DFT results

We ran DFT (r2SCAN) on MgPd<sub>2</sub>Ga<sub>8</sub> (C2/m, no. 12) and found that its volume is 18.2 Å³ per atom.
When AgCuSe (Pnma, no. 62) is calculated with DFT (r2SCAN), the mean Bader charge (Ag) is 0.27 e, the mean Bader charge (Cu) is 0.34 e and the mean Bader charge (Se) is -0.61 e.
When BaSeF6 (R-3m) is calculated with DFT (r2SCAN), the nearest neighbours (Se–F) is 1.93 Å and the nearest neighbours (Ba–F) is 2.98 Å.
When Zr<sub>6</sub>CO (P-31c, no. 163) is calculated with DFT (r2SCAN), the permittivity at 633 nm (ε1) is 3.8 and the permittivity at 633 nm (ε2) is 23.
We ran DFT (r2SCAN) on BaNi2Sn2 (C2/m) and found that its width of hyperbolic range is 0.00 eV and its mean interband ε2 from 800 to 2500 nm is 29.
When Th2CmO6 (P-3m1) is calculated with DFT (r2SCAN), the absorption of a small sphere in water (400 to 700 nm) is 4.8 μm²/μm³ and the absorption of a small sphere in water (700 to 1350 nm) is 2.6 μm²/μm³.
When Sr<sub>3</sub>ScTi<sub>2</sub>O<sub>9</sub> (P-3m1, no. 164) is calculated with DFT (r2SCAN), the colour CIELAB (L*) is 41, the colour CIELAB (a*) is -1, the colour CIELAB (b*) is -6 and the colour CIELAB (C*) is 6.
We ran DFT (r2SCAN) on NiInNbSe<sub>3</sub> (P2<sub>1</sub>/m, no. 11) and found that its interband ε2 (3 eV) is 12 and its interband ε2 (5 eV) is 10.
We ran hybrid DFT (HSE06) on α-BaZr(PO<sub>4</sub>)<sub>2</sub> and found that its calculated band gap is 6.17 eV.
We ran DFT (r2SCAN) on BiCd<sub>2</sub>O<sub>2</sub>(AsO<sub>4</sub>) (Cmc2<sub>1</sub>, no. 36) and found that its elastic constant (C44) is 29.4 GPa, its elastic constant (C55) is 30.6 GPa and its elastic constant (C66) is 9.8 GPa.
When Hf<sub>3</sub>RuAl<sub>3</sub>Si<sub>2</sub> (P-62m, no. 189) is calculated with DFT (r2SCAN), the nearest neighbours (Al–Si) is 2.54 Å, the nearest neighbours (Ru–Al) is 2.54 Å and the nearest neighbours (Hf–Ru) is 2.77 Å.
When Cu<sub>3</sub>Ga<sub>7</sub> (Im-3m, no. 229) is calculated with DFT (r2SCAN), the reflectance (450 nm) is 78 %, the reflectance (550 nm) is 76 %, the reflectance (633 nm) is 77 % and the reflectance (650 nm) is 78 %.
When YCu<sub>2</sub>In (P6<sub>3</sub>/mmc, no. 194) is calculated with DFT (r2SCAN), the wavelength (dip in reflectance) is 660 nm and the reflectance (dip in reflectance) is 36 %.
When NbS (Pnma, no. 62) is calculated with DFT (r2SCAN), the bulk modulus is 131 GPa.
We ran r2SCAN+rVV10 on Sr<sub>2</sub>OSe (P2<sub>1</sub>/c, no. 14) and found that its nearest neighbours (Sr–O) is 2.42 Å and its nearest neighbours (Sr–Se) is 3.11 Å.
When SrMg3I8 (R-3m) is calculated with r2SCAN+rVV10, the quadrupole coupling size (Mg) is 1.24 MHz and the highest NQR line (Mg) is 0.345 MHz.